| compound | symmetry | case | functional | remark | calculated band gap [eV] |
|---|---|---|---|---|---|
| Mg₄MnSTe₄ | I4̄ | - | evGW@r2SCAN | - | 3.76 |
| ordered In₀.₂₅Sc₀.₇₅N | R3m | biaxially strained by +2.4% in the (0001) plane | GW (G0W0 from r2SCAN) | - | 2.58 |
| Fe₂PdMn₆ | C2/m | - | PBEsol+DMFT | not the ground state | 0.00 |
| SnPbSi₆C₄Ge₄ | Amm2 | - | hybrid DFT (HSE06) | - | 0.00 |
| PtPd₂Zn₆ | C2/m | biaxially strained by -0.75% in the (001) plane | HISS | - | 0.00 |
| Pu₂O₂S | P3̄m1 | - | optB88-vdW+U | - | 0.38 |
| Ba₂PtNiO₆ | R3̄ | keeping the Sr₂PtNiO₆ lattice | mBEEF | - | 0.00 |
| HfWS₄ | C2/m | - | HSE06+D3(BJ) | - | 0.00 |
| YPd5Se | P4/mmm | on the lattice of YPd5Te | hybrid DFT (HSE06) | - | 0.00 |
| AgCdInSe₃ | P1 | Cm-type order, 71% pairs of dissimilar atoms | DFT-PBEsol | - | 0.00 |
| LuIrAl | P6̄2m | biaxially strained by -3.6% in the (0001) plane | vdW-DF-C09 | - | 0.00 |
| NbMoAl₆ | P4/mmm | -1.5% uniaxial deformation along [001] | hybrid DFT (HSE06) | - | 0.00 |
| Bi₂AsSe₂ | C2/m | 8 GPa | HSE06+D3(BJ) | - | 0.00 |
| Mg₂CdZn₄O₇ | R3m | -4.5% axial strain along [0001] at fixed cross-section | DFT-PBEsol | - | 0.53 |
| Cd3PbS4 | Pm-3m | - | DFT (r2SCAN) | - | 0.00 |
| LuFeSi | Cmcm | - | hybrid DFT (HSE06) | doubtful: it relaxed to a cell whose proportions differ from the given one's by over 8% | 0.00 |
| Pb₂SnSTeSe | Cmcm | - | WC | doubtful: the gap is so narrow that the bands may be crossed or inverted | 0.10 |
| C8H16N2O8S2 | P-1 | at 1.5 GPa | rVV10 | - | 3.00 |
| ZnIn4As4S | R3m | - | DFT (r2SCAN) | - | 0.20 |
| BaFeCoP₂ | I4̄m2 | - | HISS | - | 0.00 |
| Bi₂Ge₂O₇ | Fd3̄m | +2.4% uniaxial deformation along [001] | hybrid DFT (HSE06) | - | 3.73 |
| Pd₂CuSn | Pmmm | - | WC | - | 0.00 |
| FeMnCo₂Ni₈ | P3̄1m | - | hybrid DFT (HSE06) | - | 0.00 |
| Ti3Co4Cu | R-3m | - | DFT-PBEsol | - | 0.00 |